DFT results

Compound  System  Method  Remark  Result
atomic nitrogen overlayer on the iridium (100) surface  lateral cell area: 1.19 nm²  RPBE//rev-vdW-DF2  -  integral formation energy per adsorbate at 0.8 nm⁻², referred to gaseous N2 0.23 eV; integral formation energy per adsorbate at 5.0 nm⁻², referred to gaseous N2 0.16 eV; integral formation energy per adsorbate at 6.7 nm⁻², referred to gaseous N2 0.19 eV
an adlayer of Cp on Al-terminated Ni2Al3(10-11)  1.93 nm² cell  RPBE//rev-vdW-DF2  not checked against measurements  average formation energy per adsorbate at a coverage of 3.6 nm⁻², relative to gas-phase CH4 and H2 6.58 eV; average formation energy per adsorbate at a coverage of 4.1 nm⁻², relative to gas-phase CH4 and H2 6.77 eV; average formation energy per adsorbate at a coverage of 5.2 nm⁻², relative to gas-phase CH4 and H2 7.30 eV